DD-RSH-CAM run on ordered In0.125Al0.875N (space group #8), Sb incorporated on the Al sublattice (Sb_Al), an ordered alloy, on the 2a site with 4 N neighbours at a mean 1.91 Å finished: nearest-neighbour distance d_NN of Sb (neighbour: N), charge -1 = 2.12 Å, distance of the Sb atom from the lattice site, charge -1 = 0.31 Å, nearest-neighbour distance d_NN of Sb (neighbour: N), charge -2 = 2.25 Å, distance of the Sb atom from the lattice site, charge -2 = 0.36 Å
r2SCAN run on ordered Ga0.125Al0.875N (space group #8), Sb incorporated on the Al sublattice (Sb_Al), an ordered alloy, on the 4b site with 4 N neighbours at a mean 1.89 Å finished: nearest-neighbour distance d_NN of Sb (neighbour: N), charge +2 = 1.97 Å, distance of the Sb atom from the lattice site, charge +2 = 0.01 Å, nearest-neighbour distance d_NN of Sb (neighbour: N), charge 0 = 2.07 Å, distance of the Sb atom from the lattice site, charge 0 = 0.08 Å, nearest-neighbour distance d_NN of Sb (neighbour: N), charge -1 = 2.11 Å, distance of the Sb atom from the lattice site, charge -1 = 0.27 Å
DD-RSH-CAM run on Al7BN8 (space group #8), Sb incorporated on the Al sublattice (Sb_Al), an ordered alloy, on the 4b site with 4 N neighbours at a mean 1.90 Å finished: nearest-neighbour distance d_NN of Sb (neighbour: N), charge +2 = 1.94 Å, distance of the Sb atom from the lattice site, charge +2 = 0.04 Å, nearest-neighbour distance d_NN of Sb (neighbour: N), charge +1 = 2.00 Å, distance of the Sb atom from the lattice site, charge +1 = 0.20 Å, nearest-neighbour distance d_NN of Sb (neighbour: N), charge 0 = 2.04 Å, distance of the Sb atom from the lattice site, charge 0 = 0.30 Å